First-principles data

formula & case & method & remark & result \\
\hline
gas-phase abstraction pathway from MoO$_2$F$_2$ + SiH$_3$ to MoO$_2$F + SiH$_3$F & - & transition-state theory with Eckart tunneling on r2SCAN-D4//ωB97X-D3(BJ) & not checked against measurements; a far lower saddle may exist; overstated, as the saddle lies below the reactants & log10 of the bimolecular rate constant in cm³/(molecule·s) at 100 °C (high-pressure limit) -12.9; log10 of the bimolecular rate constant in cm³/(molecule·s) at 200 °C (high-pressure limit) -13.0; log10 of the bimolecular rate constant in cm³/(molecule·s) at 300 °C (high-pressure limit) -13.1; log10 of the bimolecular rate constant in cm³/(molecule·s) at 400 °C (high-pressure limit) -13.1 \\
the gas-phase reaction WF6 + Si(OH)(OSiH3)3 → W(OSi(OSiH3)3)F5 + HF & second reactant: a molecular model of a lone silanol; surface modeled: silica & transition-state theory with Eckart tunneling on ωB97M-V//ωB97X-D3(BJ) & not checked against measurements & log10 of the bimolecular rate constant in cm³/(molecule·s) at 100 °C (high-pressure limit) -23.7; log10 of the bimolecular rate constant in cm³/(molecule·s) at 200 °C (high-pressure limit) -22.1; log10 of the bimolecular rate constant in cm³/(molecule·s) at 300 °C (high-pressure limit) -21.1; log10 of the bimolecular rate constant in cm³/(molecule·s) at 400 °C (high-pressure limit) -20.4 \\
the gas-phase reaction Hf(CH3O)3Cp + SiF(OH)(OSiH3)2 → Hf(OSiF(OSiH3)2)(CH3O)3 + CpH & second reactant: a molecular model of a silanol beside a fluoride; surface modeled: silica & transition-state theory with Eckart tunneling on r2SCAN-D4//ωB97X-D3(BJ) & not checked against measurements & log10 of the bimolecular rate constant in cm³/(molecule·s) at 100 °C (high-pressure limit) -20.0; log10 of the bimolecular rate constant in cm³/(molecule·s) at 200 °C (high-pressure limit) -19.7; log10 of the bimolecular rate constant in cm³/(molecule·s) at 300 °C (high-pressure limit) -19.5; log10 of the bimolecular rate constant in cm³/(molecule·s) at 400 °C (high-pressure limit) -19.3 \\
protolytic elimination of H$_2$ from GeH$_4$ + CH$_3$OH to form GeH$_3$OCH$_3$ in the gas phase & - & transition-state theory with Eckart tunneling on CCSD(T)//ωB97X-D3(BJ) & the same calculation in ωB97M-V missed its lab check on rates; its basis overbinds saddles with such heavy atoms, so the barrier is probably too low & log10 of the bimolecular rate constant in cm³/(molecule·s) at 100 °C (high-pressure limit) -38.0; log10 of the bimolecular rate constant in cm³/(molecule·s) at 200 °C (high-pressure limit) -32.7; log10 of the bimolecular rate constant in cm³/(molecule·s) at 300 °C (high-pressure limit) -29.1; log10 of the bimolecular rate constant in cm³/(molecule·s) at 400 °C (high-pressure limit) -26.6 \\
gas-phase reaction Hf(N(CH3)2)3Cp + C6H5OH → Hf(OC6H5)(N(CH3)2)3 + CpH & second reactant: a molecular model of a phenolic hydroxyl; surface modeled: an oxidised carbon mask, or a resist & transition-state theory with Eckart tunneling on ωB97M-V//ωB97X-D3(BJ) & not checked against measurements & log10 of the bimolecular rate constant in cm³/(molecule·s) at 100 °C (high-pressure limit) -23.1; log10 of the bimolecular rate constant in cm³/(molecule·s) at 200 °C (high-pressure limit) -21.7; log10 of the bimolecular rate constant in cm³/(molecule·s) at 300 °C (high-pressure limit) -20.8; log10 of the bimolecular rate constant in cm³/(molecule·s) at 400 °C (high-pressure limit) -20.1 \\
the gas-phase reaction Si(CH3)2(N(CH3)2)2 + Si(OH)(OSiH3)3 → Si(CH3)2(N(CH3)2)(OSi(OSiH3)3) + HN(CH3)2 & second reactant: a molecular model of a lone silanol; surface modeled: silica & transition-state theory with Eckart tunneling on PW6B95-D3(BJ)//ωB97X-D3(BJ) & not checked against measurements; part of the path wasn't followed, so the barrier may be higher & log10 of the bimolecular rate constant in cm³/(molecule·s) at 100 °C (high-pressure limit) -21.4; log10 of the bimolecular rate constant in cm³/(molecule·s) at 200 °C (high-pressure limit) -20.8; log10 of the bimolecular rate constant in cm³/(molecule·s) at 300 °C (high-pressure limit) -20.4; log10 of the bimolecular rate constant in cm³/(molecule·s) at 400 °C (high-pressure limit) -20.0 \\
gas-phase protolysis Ni(CH2CHCH2)Cp + HI → NiCpI + CH3CHCH2 & - & transition-state theory with Eckart tunneling on PW6B95-D3(BJ)//ωB97X-D3(BJ) & the same calculation in ωB97M-V missed its lab check on rates; needs a change of spin, so may be far slower & log10 of the HPL rate coefficient (cm³ molecule⁻¹ s⁻¹) on the triplet PES at 100 °C -19.7; log10 of the HPL rate coefficient (cm³ molecule⁻¹ s⁻¹) on the triplet PES at 200 °C -17.9; log10 of the HPL rate coefficient (cm³ molecule⁻¹ s⁻¹) on the triplet PES at 300 °C -16.8; log10 of the HPL rate coefficient (cm³ molecule⁻¹ s⁻¹) on the triplet PES at 400 °C -15.9 \\
gas-phase protolysis SiH3N(CH3)2 + N2H4 → SiH2(N(CH3)2)(NHNH2) + H2 & - & transition-state theory with Eckart tunneling on CCSD(T)//ωB97X-D3(BJ) & the same calculation in ωB97M-V missed its lab check on rates & log10 of the bimolecular rate constant in cm³/(molecule·s) at 100 °C (high-pressure limit) -33.8; log10 of the bimolecular rate constant in cm³/(molecule·s) at 200 °C (high-pressure limit) -30.0; log10 of the bimolecular rate constant in cm³/(molecule·s) at 300 °C (high-pressure limit) -27.3; log10 of the bimolecular rate constant in cm³/(molecule·s) at 400 °C (high-pressure limit) -25.4 \\
the gas-phase silylation MoOCl3 + Si2H6 → MoO(SiH3)Cl2 + SiH3Cl & - & transition-state theory with Eckart tunneling on r2SCAN-D4//ωB97X-D3(BJ) & not checked against measurements & log10 of the bimolecular rate constant in cm³/(molecule·s) at 100 °C (high-pressure limit) -28.1; log10 of the bimolecular rate constant in cm³/(molecule·s) at 200 °C (high-pressure limit) -25.4; log10 of the bimolecular rate constant in cm³/(molecule·s) at 300 °C (high-pressure limit) -23.6; log10 of the bimolecular rate constant in cm³/(molecule·s) at 400 °C (high-pressure limit) -22.3 \\
ligand redistribution GeCl$_4$(g) + Si$_2$H$_6$(g) → GeHCl$_3$(g) + SiH$_3$SiH$_2$Cl(g) & - & transition-state theory with Eckart tunneling on ωB97M-V//ωB97X-D3(BJ) & not checked against measurements & log10 of the bimolecular rate constant in cm³/(molecule·s) at 100 °C (high-pressure limit) -37.7; log10 of the bimolecular rate constant in cm³/(molecule·s) at 200 °C (high-pressure limit) -32.6; log10 of the bimolecular rate constant in cm³/(molecule·s) at 300 °C (high-pressure limit) -29.2; log10 of the bimolecular rate constant in cm³/(molecule·s) at 400 °C (high-pressure limit) -26.8 \\
reaction of Co(CH$_2$CHCH$_2$)(CO)$_3$ with SiH$_2$Cl$_2$ to form Co(SiHCl$_2$)(CO)$_3$ and CH$_3$CHCH$_2$ in the gas phase & - & transition-state theory with Eckart tunneling on ωB97M-V//ωB97X-D3(BJ) & not checked against measurements; part of the path wasn't followed, so the barrier may be higher & log10 of the bimolecular rate constant in cm³/(molecule·s) at 100 °C (high-pressure limit) -25.1; log10 of the bimolecular rate constant in cm³/(molecule·s) at 200 °C (high-pressure limit) -23.0; log10 of the bimolecular rate constant in cm³/(molecule·s) at 300 °C (high-pressure limit) -21.6; log10 of the bimolecular rate constant in cm³/(molecule·s) at 400 °C (high-pressure limit) -20.5 \\
reaction of SnCl$_2$ with SiH$_4$ to form Sn(SiH$_3$)Cl and HCl in the gas phase & - & transition-state theory with Eckart tunneling on r2SCAN-D4//ωB97X-D3(BJ) & not checked against measurements & log10 of the bimolecular rate constant in cm³/(molecule·s) at 100 °C (high-pressure limit) -29.1; log10 of the bimolecular rate constant in cm³/(molecule·s) at 200 °C (high-pressure limit) -25.5; log10 of the bimolecular rate constant in cm³/(molecule·s) at 300 °C (high-pressure limit) -23.2; log10 of the bimolecular rate constant in cm³/(molecule·s) at 400 °C (high-pressure limit) -21.5 \\
the gas-phase reaction HfCpCl3 + cyclo[OSiH2OSiH2OSiH2OSiH2] → Hf(OSiH2OSiH2OSiH2OSiH2(cyclo[CHCHCHCHCH]))Cl3 & second reactant: a molecular model of a siloxane ring of four Si; surface modeled: silica & transition-state theory with Eckart tunneling on r2SCAN-D4//ωB97X-D3(BJ) & not checked against measurements; another of the model's groups binds in the highest saddle, which may lie too low & log10 of the bimolecular rate constant in cm³/(molecule·s) at 100 °C (high-pressure limit) -41.5; log10 of the bimolecular rate constant in cm³/(molecule·s) at 200 °C (high-pressure limit) -36.4; log10 of the bimolecular rate constant in cm³/(molecule·s) at 300 °C (high-pressure limit) -33.0; log10 of the bimolecular rate constant in cm³/(molecule·s) at 400 °C (high-pressure limit) -30.5 \\
gas-phase addition reaction of WO$_2$Cl$_2$ with SiH$_2$Cl$_2$ giving WO(SiH$_2$ClO)Cl$_3$ & - & transition-state theory with Eckart tunneling on PBE0-D3(BJ)//ωB97X-D3(BJ) & not checked against measurements; may be far slower at low pressure & log10 of the bimolecular rate constant in cm³/(molecule·s) at 100 °C (high-pressure limit) -21.2; log10 of the bimolecular rate constant in cm³/(molecule·s) at 200 °C (high-pressure limit) -20.0; log10 of the bimolecular rate constant in cm³/(molecule·s) at 300 °C (high-pressure limit) -19.2; log10 of the bimolecular rate constant in cm³/(molecule·s) at 400 °C (high-pressure limit) -18.5 \\
gas-phase reaction CH3C(O)OH + Si(OH)(OSiH3)3 → H2O + Si(OSiH3)3(OC(O)(CH3)) & second reactant: a molecular model of a lone silanol; surface modeled: silica & transition-state theory with Eckart tunneling on PBE0-D3(BJ)//ωB97X-D3(BJ) & not checked against measurements & log10 of the bimolecular rate constant in cm³/(molecule·s) at 100 °C (high-pressure limit) -21.6; log10 of the bimolecular rate constant in cm³/(molecule·s) at 200 °C (high-pressure limit) -20.7; log10 of the bimolecular rate constant in cm³/(molecule·s) at 300 °C (high-pressure limit) -20.1; log10 of the bimolecular rate constant in cm³/(molecule·s) at 400 °C (high-pressure limit) -19.6 \\
gas-phase protolytic ligand exchange between TaCl$_5$ and HN(CH$_3$)$_2$ forming Ta(N(CH$_3$)$_2$)Cl$_4$ and HCl & - & transition-state theory with Eckart tunneling on PW6B95-D3(BJ)//ωB97X-D3(BJ) & the same calculation in ωB97M-V missed its lab check on rates; the pair may be trapped as a complex & log10 of the bimolecular rate constant in cm³/(molecule·s) at 100 °C (high-pressure limit) -20.0; log10 of the bimolecular rate constant in cm³/(molecule·s) at 200 °C (high-pressure limit) -18.7; log10 of the bimolecular rate constant in cm³/(molecule·s) at 300 °C (high-pressure limit) -17.9; log10 of the bimolecular rate constant in cm³/(molecule·s) at 400 °C (high-pressure limit) -17.3 \\
the gas-phase silylation SiH2Cl2 + Si2H6 → SiH3SiHCl2 + SiH4 & - & transition-state theory with Eckart tunneling on r2SCAN-D4//ωB97X-D3(BJ) & not checked against measurements & log10 of the bimolecular rate constant in cm³/(molecule·s) at 100 °C (high-pressure limit) -47.6; log10 of the bimolecular rate constant in cm³/(molecule·s) at 200 °C (high-pressure limit) -40.6; log10 of the bimolecular rate constant in cm³/(molecule·s) at 300 °C (high-pressure limit) -36.0; log10 of the bimolecular rate constant in cm³/(molecule·s) at 400 °C (high-pressure limit) -32.8 \\
gas-phase reaction HCl + Si(OCH3)(OSiH3)3 → Si(OH)(OSiH3)3 + CH3Cl & second reactant: a molecular model of a methoxy group; surface modeled: silica & transition-state theory with Eckart tunneling on r2SCAN-D4//ωB97X-D3(BJ) & not checked against measurements & log10 of the bimolecular rate constant in cm³/(molecule·s) at 100 °C (high-pressure limit) -42.7; log10 of the bimolecular rate constant in cm³/(molecule·s) at 200 °C (high-pressure limit) -36.6; log10 of the bimolecular rate constant in cm³/(molecule·s) at 300 °C (high-pressure limit) -32.5; log10 of the bimolecular rate constant in cm³/(molecule·s) at 400 °C (high-pressure limit) -29.7 \\
gas-phase reaction MoO2Br2 + SiH(NH2)3 → MoH(O)(OSi(NH2)3)Br2 & second reactant: a molecular model of a hydride on nitride; surface modeled: silicon nitride & transition-state theory with Eckart tunneling on r2SCAN-D4//ωB97X-D3(BJ) (ωB97X-V for some structures) & not checked against measurements; another of the model's groups binds in the highest saddle, which may lie too low & log10 of the bimolecular rate constant in cm³/(molecule·s) at 100 °C (high-pressure limit) -18.4; log10 of the bimolecular rate constant in cm³/(molecule·s) at 200 °C (high-pressure limit) -18.0; log10 of the bimolecular rate constant in cm³/(molecule·s) at 300 °C (high-pressure limit) -17.7; log10 of the bimolecular rate constant in cm³/(molecule·s) at 400 °C (high-pressure limit) -17.5 \\
gas-phase reaction SiCl3(CH2CH2CH3) + SiH(NH2)3 → SiHCl2(CH2CH2CH3) + SiCl(NH2)3 & second reactant: a molecular model of a hydride on nitride; surface modeled: silicon nitride & transition-state theory with Eckart tunneling on PW6B95-D3(BJ)//ωB97X-D3(BJ) & not checked against measurements & log10 of the bimolecular rate constant in cm³/(molecule·s) at 100 °C (high-pressure limit) -32.3; log10 of the bimolecular rate constant in cm³/(molecule·s) at 200 °C (high-pressure limit) -28.9; log10 of the bimolecular rate constant in cm³/(molecule·s) at 300 °C (high-pressure limit) -26.6; log10 of the bimolecular rate constant in cm³/(molecule·s) at 400 °C (high-pressure limit) -25.0 \\
ligand redistribution MoO$_2$I$_2$(g) + SiH$_2$Cl$_2$(g) → MoO$_2$ClI(g) + SiH$_2$ClI(g) & - & transition-state theory with Eckart tunneling on PBE0-D3(BJ)//ωB97X-D3(BJ) & not checked against measurements & log10 of the bimolecular rate constant in cm³/(molecule·s) at 100 °C (high-pressure limit) -29.1; log10 of the bimolecular rate constant in cm³/(molecule·s) at 200 °C (high-pressure limit) -26.1; log10 of the bimolecular rate constant in cm³/(molecule·s) at 300 °C (high-pressure limit) -24.1; log10 of the bimolecular rate constant in cm³/(molecule·s) at 400 °C (high-pressure limit) -22.8 \\
gas-phase silylation InCp + SiH4 → In(SiH3) + CpH & - & transition-state theory with Eckart tunneling on ωB97M-V//ωB97X-D3(BJ) & not checked against measurements & log10 of the bimolecular rate constant in cm³/(molecule·s) at 100 °C (high-pressure limit) -41.2; log10 of the bimolecular rate constant in cm³/(molecule·s) at 200 °C (high-pressure limit) -35.1; log10 of the bimolecular rate constant in cm³/(molecule·s) at 300 °C (high-pressure limit) -31.0; log10 of the bimolecular rate constant in cm³/(molecule·s) at 400 °C (high-pressure limit) -28.1 \\
gas-phase abstraction pathway from TiCl$_4$ + CH$_3$ to TiCl$_3$ + CH$_3$Cl & - & transition-state theory with Eckart tunneling on r2SCAN-D4//ωB97X-D3(BJ) & not checked against measurements & log10 of the bimolecular rate constant in cm³/(molecule·s) at 100 °C (high-pressure limit) -17.4; log10 of the bimolecular rate constant in cm³/(molecule·s) at 200 °C (high-pressure limit) -15.6; log10 of the bimolecular rate constant in cm³/(molecule·s) at 300 °C (high-pressure limit) -14.5; log10 of the bimolecular rate constant in cm³/(molecule·s) at 400 °C (high-pressure limit) -13.8 \\
gas-phase protolytic ligand exchange between TiF$_4$ and CH$_3$CH(CH$_3$)OH forming Ti(CH$_3$CH(CH$_3$)O)F$_3$ and HF & - & transition-state theory with Eckart tunneling on ωB97M-V//ωB97X-D3(BJ) & this method missed its lab check on rates & log10 of the bimolecular rate constant in cm³/(molecule·s) at 100 °C (high-pressure limit) -16.9; log10 of the bimolecular rate constant in cm³/(molecule·s) at 200 °C (high-pressure limit) -16.5; log10 of the bimolecular rate constant in cm³/(molecule·s) at 300 °C (high-pressure limit) -16.2; log10 of the bimolecular rate constant in cm³/(molecule·s) at 400 °C (high-pressure limit) -15.9 \\